Calculated properties

With HISS, we obtain for Y_Hf defect near the interface between amorphous HfO₂ and the amorphous InGaZn₄O₇ beneath it (distance to interface 1 = 0.7 Å, in a-HfO₂, O coordination number 5) (remark: one site in one model; shallow levels aren't counted) a stable charge with the Fermi level at the VBM of amorphous InGaZn4O7 of 1 e and a stable charge with the Fermi level at the CBM of amorphous InGaZn4O7 of -1 e.
With DFT-HSE06, we obtain for defect complex of an oxygen vacancy and an added nitrogen atom near the a-Al₂O₃/a-InGaZn₄O₇ heterointerface (depth in a-InGaZn₄O₇ = 6.4 Å, relative to interface 1) (remark: one site in one model; shallow levels aren't counted; the passivant doesn't stay bonded at the defect; a nearby site is lower; a lower state of another sort isn't counted; includes a wider rearrangement of the stack; a more oxidized form may be more stable) a stable charge with the Fermi level at the VBM of amorphous InGaZn4O7 of 5 e.